* NH3* → NH2* + H* on Mo(110) already carrying 5.3 × 10¹⁴ Cl adatoms/cm², 1.12 nm² surface supercell: harmonic transition-state theory on optB88-vdW//rev-vdW-DF2 (remark: the same calculation in rev-vdW-DF2 missed its lab check on clean surfaces' barriers; the layer rearranges into a higher form than its reference, and a lower one may exist; any barrier to entering the layer is left out) log10 of the reaction probability per collision from the gas (300 °C, if the layer doesn't block it) -3.3